zinc-blende aluminum antimonide, copper interstitial defect (Cu_i) | HSE06 (remark: the guest may have taken a host atom's site) | d_NN(Cu–Al) at q = -1: 2.40 angstrom